Within HSE06 ΔSCF on r2SCAN+rVV10 geometries, a surface Hf atom (bonded to 5 O, and to F of the adsorbate; 1.0 Å below the adsorbate-free surface's top heavy atom) beside the adsorbed product of the step MoF6 → MoF5* + F* on bare, unpassivated (-111) surface of the monoclinic polymorph of HfO2 (θ = 0.76 nm⁻²) (remark: its lab check passed, but had no case like this; its calibration, in a metal, may not carry over; the product may have lower forms; less sure for a transition metal in a compound) is found to have a core-level Hf 4f7/2 binding energy (from the vacuum level of the adsorbate-free surface, calibrated to one measured line) of 22.14 eV.